Computed values

[ωB97X-D3(BJ)] pre-reactive complex for the protonolysis reaction In(CH3)2Cl + HCl → In(CH3)Cl2 + CH4 in the gas phase, S = 0: In-C distance (bond that the reaction breaks) = 2.12 Å, In-C Mayer bond order (bond that the reaction breaks) = 1.08, H-Cl distance (bond that the reaction breaks) = 1.31 Å, H-Cl Mayer bond order (bond that the reaction breaks) = 0.87, In-Cl distance (bond that the reaction forms) = 2.89 Å, In-Cl Mayer bond order (bond that the reaction forms) = 0.26
[ωB97X-D3(BJ)] homogeneous gas reaction in which InH(CH3)2 and AlH3 swap ligands to yield InH2(CH3) and AlH2(CH3): In-C distance (reacting bond in the first reactant) = 2.15 Å, In-C Mayer bond order (reacting bond in the first reactant) = 1.02, Hirshfeld charge on the In in the first reactant = 0.55 e, Al-H distance (reacting bond in the second reactant) = 1.59 Å, Al-H Mayer bond order (reacting bond in the second reactant) = 0.95, Hirshfeld charge on the Al in the second reactant = 0.49 e